When ordered AlP0.5As0.5 in Pmn21 (ε_[010] = +2.4%, uniaxial) is calculated with MACE-MPA-0 (machine-learned potential), the average volume per atom is 22.3 Å³/atom.
When NSc3 in R-3c ((10-10) biaxial strain, ε = -1%) is calculated with GGA-PBEsol, the electronic density of states near the Fermi level (within about 0.2 eV) is 1.287 states/eV per atom, the E_strain is 2.097 meV/atom and the ⟨σ_∥⟩ (tension positive) is -1.904 GPa.
When AlCoPtTa in F-43m is calculated with GGA-PBEsol, the average volume per atom is 14.4 Å³/atom.
When MnSnSr in P4/nmm (external pressure of 0.5 GPa) is calculated with r2SCAN meta-GGA, the net spin moment is 0.00 μ_B/atom.
When Nb2PtS6 in C2/m ((001) biaxial strain, ε = -2.4%) is calculated with rev-vdW-DF2, the electronic density of states near the Fermi level (within about 0.2 eV) is 0.172 states/eV per atom, the E_strain is 9.265 meV/atom and the ⟨σ_∥⟩ (tension positive) is -3.078 GPa.
When C6H3F3 in C2/c (external pressure of 1.5 GPa) is calculated with rVV10 (remark: without LO-TO splitting), the maximum zone-center phonon frequency (no LO-TO splitting) is 3182 cm⁻¹.
We ran GW (G0W0@PBEsol) on Y2Se3 in P-3m1 (+0.75% shear strain between [1-100] and [0001]) and found that its theoretical band gap is 1.96 eV.
We ran HSE06 hybrid DFT on Cu3NiPt4 in P4/mmm (+3% axial strain along [100] at fixed cross-section) and found that its net spin moment is 0.21 μ_B/atom.
We ran MACE-MPA-0 (machine-learned potential) on Al4CoIr2 in P4/mmm and found that its E_f is -0.78 eV per atom.
We ran HSEsol on Cr6SiW in Pm-3 and found that its electronic density of states near the Fermi level (within about 0.2 eV) is 0.428 states/eV per atom.
We ran SCAN on NbRu in P4/nmm and found that its E_f is -0.09 eV per atom.
We ran GGA-PBEsol on Fe2GeTi in Fm-3m (at the lattice parameters of HfFe2Ge) (remark: doubtful: differences from other cells or methods may come from unequal k-meshes, smearings or other settings) and found that its compression modulus is 146 GPa.